Calculated properties

At the r2SCAN meta-GGA level, GeNi2 [P-62m, hexagonal] shows a modulus of rigidity of 57.5 GPa, a Young's modulus E of 156 GPa, a lateral contraction ratio ν of 0.36, a theoretical density of 9.00 g/cm³, an inverse volume compressibility of 168 GPa and a universal anisotropy index A^U of 2.4.
According to r2SCAN meta-GGA, V12Rh3Si [Pmmm] has a mean V Bader volume of 11.1 Å³, a mean Rh Bader volume of 20.3 Å³ and a mean Si Bader volume of 18.0 Å³.